DFT results

substitutional Cl on the Ru site at the Σ7(321)[-111] symmetric tilt grain boundary in CsCl-type RuAl, 3.0 solutes per nm² of boundary
functional: PBEsol + Landauer transport
remark: the same calculation in r2SCAN missed its lab check on pure metals' clean boundaries; the solute changed the boundary's structure; may not be converged
ΔRA relative to the clean boundary: 0.88 fΩ m²
RA product: 1.95 fΩ m²
mean electron reflectivity: 72.7 %
area-normalized Landauer conductance: 0.3730 ×10¹⁵ S/m²

zinc-blende SiC, Ni at the Si position, total spin moment of 1 μB in the +1 charge state and 2 μB in the 0 charge state
functional: DD-r2SCAN
remark: such values missed their lab check
emission bandwidth at 0 K for electron capture by a center of charge +1: 0.35 eV

polar orthorhombic (Pca21) Hf0.5Zr0.5O2 with Ti on 6.25% of the cation sites, (001) film, equibiaxial strain -1%, one SQS realization, cell contents Hf15Zr15Ti2O64
functional: HSE06 on r2SCAN+rVV10 geometries
remark: not checked against measurements
calculated energy gap (counting any defect levels): 4.71 eV

gas-phase dissociative ionization e⁻ + ZnH(NMe2) → Zn(NMe2) + H⁺ + 2 e⁻
functional: r2SCAN-D4//ωB97X-D3(BJ)
remark: not checked against measurements
0 K thermochemical threshold energy: 17.01 eV

dissociation of adsorbed CHCHCHC into CHCHCC* and H* on Al-terminated Al3Ti(110)
functional: rev-vdW-DF2
breaking C-H bond distance at the TS: 1.52 Å
ν‡ (magnitude of the imaginary frequency, fixed slab): 815 1/cm
net adsorbate charge at the transition state from Bader analysis: -3.37 e
ZPE correction to the forward barrier: -0.17 eV

aqueous cleavage of the Si-H bond of Si(OSiH3)3-H (a cluster model of silicon's native oxide) by HF with acetic acid, associative mechanism, 3 additional explicit waters, preformed etchant complex at 1 mol/L
functional: B3LYP-D4/C-PCM
remark: this method missed its lab check
Gibbs energy change at 25 °C on going from the structure at the foot of the ωB97M-V barrier to the one at its top: 99.6 kJ mol⁻¹

AlSb, Fe at an interstitial site, using elemental reference phases for the atomic chemical potentials
functional: HSE
remark: a lower state may be missing; a hybrid suits this metal reservoir poorly; not checked against measurements
formation energy ΔEf with the Fermi level at the center of the bandgap: 1.57 eV
lowest-formation-energy charge state at midgap: 1 e
defect formation energy at the valence band maximum (q = +1): 0.69 eV
defect formation energy at the valence band maximum (q = 0): 2.03 eV
defect formation energy at the valence band maximum (q = -1): 3.77 eV

magnesium-doped wurtzite BeO (41.7% of cation sites), no applied stress, one SQS realization with cell contents Be28Mg20O48, uniformly poled (one domain)
functional: DFT-LDA
remark: not checked against measurements; uncertain, as one strain is very soft
piezoelectric coefficient d33: 17.1 pm/V
piezoelectric coefficient d31: -7.1 pm/V
piezoelectric coefficient d15: -3.2 pm/V

ZnO (P63mc), wurtzite structure, in shear on (0001) along [2-1-10], other stresses relaxed
functional: r²SCAN
minimum Zn–O distance at maximum stress among atoms that are neighbors in the unstrained crystal: 1.96 Å
largest separation of initially neighbouring zinc and oxygen atoms at the highest stress reached: 2.00 Å

neutral F atom interacting with a neutral Cs atom in vacuum, interaction energy as a fraction of the bare internuclear repulsion, lowest state identified
functional: scalar-relativistic r2SCAN
remark: not checked against measurements
screening function Φ(R = 1.1 Å): 0.00706
screening function Φ(R = 1.2 Å): 0.00454
screening function Φ(R = 1.3 Å): 0.00283
screening function Φ(R = 1.4 Å): 0.00164
screening function Φ(R = 1.5 Å): 0.000787
screening function Φ(R = 1.6 Å): 0.000140

C4H5NO2 in aqueous solution, singlet, protonated at amide N; ligand, in any protonation state: succinimidate
functional: B3LYP-D4/C-PCM with 12 explicit outer waters
mean number of hydrogen bonds accepted from the solute by outer-shell water molecules: 1
average number of H-bonds accepted from outer-shell waters: 3.3

Pca2_1 HfO2 (001) slab in vacuum (6 cation layers), polar axis along c, 1×2 cell of 52 Å² with 2 Lu on Hf sites in the middle layers, 1 O vacancy, and 2 each of OH⁻ added on the positive face and H⁺ on the negative face
functional: r2SCAN on r2SCAN+rVV10 geometries
remark: not checked against measurements; sensitive to the arrangement of H; its sign can depend on which middle layer the dopants took
dopant-induced shift in the vacuum-level step ΔE_vac (P+ surface minus P− surface): -1.49 eV